Y2Pt [Pnma], gold-for-platinum substitution, 1 out of 8 by r2SCAN -> DOS within ~0.4 eV of E_F 0.889 states/eV per atom
rock-salt gallium monotelluride [Fm-3m], boron-for-tellurium substitution, 12.5% B doping by LDA -> DOS within ~0.4 eV of E_F 0.314 states/eV per atom
Mo2Rh3Co3 [P-6m2] by r2SCAN -> DOS within ~0.4 eV of E_F 0.677 states/eV per atom, DOS spin polarization near E_F -2.00 %, maximum atom-resolved spin moment 1.452 μ_B
Mn5Si3-type Zr5Si3 [P6_3/mcm], barium-for-zirconium substitution (8-fold site), 1 out of 20 by PBEsol -> DOS within ~0.4 eV of E_F 0.607 states/eV per atom
La2TiIr4Ge3 [P-4m2], neutral Ge vacancy (4-fold site), 30-atom cell by PBEsol (remark: doubtful: the average over energy may be far from the value at the Fermi level itself, and can even change the other way) -> DOS within ~0.4 eV of E_F 0.613 states/eV per atom
Fe5Co3Pt8 [Pm], neutral Pt vacancy (site 6 of 8), 32-atom cell by PBEsol -> DOS within ~0.4 eV of E_F 0.912 states/eV per atom, DOS spin polarization near E_F -45.90 %, total spin magnetic moment of the cell 45.89 μ_B, maximum atom-resolved spin moment 3.027 μ_B
BaCrS3 [P6_3/mmc], ytterbium-for-barium substitution, 16.7% Yb doping by optB86b-vdW+SOC (remark: 4f moments left out) -> DOS within ~0.4 eV of E_F 0.553 states/eV per atom, total spin magnetic moment of the cell 11.55 μ_B, maximum atom-resolved spin moment 1.890 μ_B, maximum on-site orbital magnetic moment (absolute value) 0.026 μ_B
Zr2BTe [P6_3/mmc], neutral vacancy on the tellurium sublattice, 32-site supercell by r2SCAN -> DOS within ~0.4 eV of E_F 0.484 states/eV per atom